formula; space group; theory; calculated band gap [eV]
BaAl2SnO6; R32; AM05; 0.31